crystal, space group, system, functional, remark, result
10^20.27 cm⁻³ Nb-doped WS2 from growth at 900 °C and anion share 0.8, -, -, VASP (PBEsol), -, log10 of the holes per cm³ 20.27; acceptor level 0.110 eV; log10 of the solubility per cm³ 20.81; supersaturation -0.350 eV
10^16.5 cm⁻³ Zn-doped CuI from growth at 200 °C and anion share 0.7, -, -, VASP (PBEsol with hybrid band edges), -, log10 of the holes per cm³ 18.55; acceptor level 0.150 eV
sulvanite-type copper tantalum telluride, -, -, r2SCAN+D4, -, volume 25.9 Å³/atom
Bi2 Cs1 F7, "C2/c, #15", -, r²SCAN, -, hole self-trapping energy 1.16 eV; depth of the self-trapped hole's level 2.75 eV; hole hopping barrier 0.37 eV
Nb2 O11 P2 Sr1, "R32, #155", -, r²SCAN, -, mean surface energy of the equilibrium shape 0.80 J/m²; flatness of the equilibrium shape 1.42; elongation of the equilibrium shape 1; formation energy of a 5 nm particle -2.748 eV per atom
10^18.5 cm⁻³ Nb-doped MoTe2 from growth at 800 °C and anion share 0.3, -, -, VASP (PBEsol), -, log10 of the holes per cm³ 18.37; supersaturation -0.919 eV
Pr2Rh3Ge5, Ibam, -, r²SCAN, 4f moments left out; the magnetic order is undecided, largest atomic moment 0.18 μB; magnetisation 0.00 T; size of the spin polarisation at Fermi level 0.0 %; lead of parallel spins over the best other order -2 meV per magnetic atom
Pd(100)|NiO|NiO|MgO at +1.4% strain, -, -, VASP (PBE+U), -, work function 3.27 eV; ordering energy 63.3 meV; work of separation 0.811 J/m²
δ-cesium tin iodide, -, H_i center, "the study of a defect (r2SCAN+rVV10, against HSE06's band edges)", -, "defect's formation energy in mid-gap, under the growth that favours it 1.59 eV"
BaCa3Sb2, P4/nmm, -, GGA-PBE, -, net moment 0.00 μB/atom
Lu5 Pt2 Sn1, "I4/mcm, #140", H_i center, GGA-PBE, -, binding energy of one added H atom 1.00 eV; volume that one added H atom takes up -0.2 Å³; change of the cell's net moment with one H atom added 0.00 μB
Co1 Ir1 Na2 S4(100) surface, "C2/m, #12", spin-paired calculation, r2SCAN+rVV10, may be polar, surface energy 1.39 J/m2
"SiC: 4H-SiC with 2 C and 3 O added, in charge state −1, structure c03971", -, -, our DFT code (PBEsol), -, energy from the start 0.50 eV
Cs4 Gd1 Na1 O4, "I222, #23", -, r²SCAN, the magnetic order is undecided, net moment 0.70 μB/atom
tetragonal niobium oxyphosphate, -, -, HSE, -, calculated band gap 5.03 eV
"cubic BN, doped with 10^18.78 cm⁻³ Be, grown at 900 °C with anion share 0", -, -, our DFT code (r2SCAN), -, log10 of the holes per cm³ 17.37; log10 of the compensating charge per cm³ 18.11; supersaturation 1.21 eV
1e15 cm⁻³ doped Al2AsP of thickness 1.05 µm, -, -, VASP (mBJ), -, breakdown voltage 66.5 V; electrons' ionisation threshold 3.76 eV; electrons' drift velocity at breakdown 0.671 10⁷ cm/s
Li2 O3 Pd1(021) surface, "C2/m, #12", -, r²SCAN, may be polar, surface energy 1.48 J/m2
Sr3V2O8, R-3m, -, r²SCAN, -, electronic permittivity by r2SCAN 3.59
HF with CC(F)(F)C(=O)O at 180 °C and 10000 Pa, -, -, B3LYP-D3(BJ) saddle energies with OrbMol vibrations in Eyring rates, "the pressure is the additive's, beside 1,000 Pa of HF", helper's share of the nitride's rate 0.99; log10 of the nitride's etch rate in nm/min -1.08; log10 of the selectivity for nitride 6.24
Al1 Ga1 O3, "Pna2_1, #33", -, GGA-PBEsol, -, energy of formation -2.48 eV/atom
perovskite potassium magnesium fluoride(100) surface, -, -, r²SCAN, -, surface energy 0.60 J/m2
SbO(PO4), C2/c, -, "LDA, with faces that PET-OMat relaxed and DFT didn't", -, "formation energy of a 5 nm particle, from slabs that a learned potential alone relaxed -1.992 eV per atom"
H3 Na3 O2, "C2/m, #12", -, HSE, -, calculated least direct gap 5.73 eV
RhPtGe, Pnma, (110) surface, r²SCAN, -, surface energy 1.65 J/m2
KLi2Sb, P63/mmc, -, HSE, -, calculated band gap 1.10 eV
Au1 Bi1 O8 W2, "C2/c, #15", Nb_W center, "r2SCAN, against HSE06's band edges", -, "defect's acceptor level, above the valence-band top 0.48 eV; defect's deepest level, from the nearer band edge 0.48 eV; defect's classical barrier to capture 0.78 eV"
epsilon-Ag3Sn(201) surface, "Pmmn, #59", -, r²SCAN, -, work function 4.34 eV
LiTaWO6, R3, -, HSE, -, calculated band gap 4.48 eV
Nb-doped (10^20.7 cm⁻³) WSe2 alloyed with 10% WS2 and grown at 1100 °C with an anion share of 0.8, -, -, HSE06 defect energies with mass action, -, log10 of the holes per cm³ 20.70; log10 of the solubility per cm³ 20.86; supersaturation -0.107 eV
Rb3BaH5, P-3m1, -, r²SCAN, -, energy of formation -0.37 eV/atom
HF in the presence of O=C(O)C(F)(F)C(F)F at 15000 Pa and 300 °C, -, -, B3LYP-D3(BJ) saddle energies with OrbMol vibrations in Eyring rates, "the pressure is the additive's, beside 1,000 Pa of HF", helper's share of the nitride's rate 0.88; log10 of the nitride's etch rate in nm/min -1.47; log10 of the selectivity for nitride 3.26